Simulation summary

formula, symmetry, functional, formation energy per atom [eV atom⁻¹]
AuAtO2, C2/m, r²SCAN+D4, -0.03
Tl5Nb2S4Br9, Immm, DFT-r2SCAN, -0.99
CsCd4As3, R-3m, DFT-r2SCAN, -0.35
Cu6InO8Cl, Fm-3m, DFT-r2SCAN, -0.97
NaPd2H2, P-3m1, DFT-r2SCAN, -0.20
1T-PtSe2, P-3m1, r²SCAN+D4, -0.45
BOBr, P63/m, DFT-r2SCAN, -1.65
Mn3NiPt2Sb3, Imm2, DFT-r2SCAN, -0.52